1. CdO(100) slab (#140), 7.6 Å thick film: LDA surface energy 0.71 J/m²; vs measured: CdO (Fm-3m): mean surface energy 0.5 J/m² (rough surface enthalpy from heat of dissolution of powder, heat of solution calorimetry)
2. BaVS3 (Cmc21), (110) surface, 5.7 Å film: HISS (remark: doubtful: it includes the strain energy of another functional's geometry) surface energy 0.30 J/m²
3. Y$_{6}$Rh$_{5}$Cu(010) slab (#65), 14.3 Å thick film: GGA-PBEsol surface energy 1.36 J/m²
4. Ba$_{2}$PdGe(11-20) slab (#160), 4.5 Å thick film: r2SCAN+SOC (remark: doubtful: it includes the strain energy of another functional's geometry) surface energy 0.57 J/m²
5. Co2Sb3 (R-3c), (10-11) surface, 5.2 Å film: r²SCAN surface energy 1.04 J/m²
6. Fe$_{3}$SnGe(10-11) slab (#166), 4.2 Å thick film: r²SCAN (remark: doubtful) surface energy 1.19 J/m²
7. VSiO3 (C2/c), (001) surface, 7.4 Å film: GGA-PBEsol (remark: not the ground state) surface energy 0.93 J/m²
8. La$_{2}$H$_{5}$(110) slab (#141), 9.7 Å thick film: MS1 (remark: doubtful: it includes the strain energy of another functional's geometry) surface energy 0.78 J/m²
9. Ba$_{3}$Zn$_{4}$Ge$_{2}$(110) slab (#12), 8.2 Å thick film: r2SCAN+SOC (remark: doubtful: it includes the strain energy of another functional's geometry) surface energy 0.79 J/m²
10. Hf$_{2}$N$_{2}$Se(100) slab (#71), 5.3 Å thick film: GGA-PBEsol surface energy 2.02 J/m²
11. Pt$_{4}$Cu$_{3}$Al(100) slab (#12), 7.9 Å thick film: HSE (remark: doubtful: it includes the strain energy of another functional's geometry) surface energy 1.87 J/m²
12. AgTeF$_{6}$(110) slab (#225), 9.1 Å thick film: GGA-PBEsol surface energy 0.19 J/m²